{"formula": "wurtzite AlN", "sg": "No. 186", "case": "Mo replacing Al (MoAl), charge -1, spin 2, about C1 symmetry, nucleus: Al with 4 N at 1.82 to 1.91 Å, 3.21 Å from the atom with the most spin", "xc": "DFT-HSE06", "²⁷Al quadrupolar coupling constant [MHz]": -5.06, "quadrupole asymmetry parameter": 0.31, "site spin magnetisation (Voronoi-cell integration) [electrons]": 0.034, "s-orbital spin population in the atom's PAW sphere [electrons]": 0.003, "p-orbital spin population in the atom's PAW sphere [electrons]": 0.005, "Nd↑ − Nd↓ in the atom's PAW sphere [electrons]": 0.006}
{"formula": "corundum (Al2O3)", "case": "C–Zn complex (CO–ZnAl), charge -1, spin 1, about C1 symmetry, nucleus: Al with 5 O at 1.86 to 1.99 Å and 1 C at 1.94 Å, 1.94 Å from the atom with the most spin", "xc": "DFT-HSE06", "²⁷Al quadrupolar coupling constant [MHz]": -9.25, "quadrupole asymmetry parameter": 0.24, "site spin magnetisation (Voronoi-cell integration) [electrons]": 0.053, "s-orbital spin population in the atom's PAW sphere [electrons]": 0.007, "p-orbital spin population in the atom's PAW sphere [electrons]": 0.016, "Nd↑ − Nd↓ in the atom's PAW sphere [electrons]": 0.013}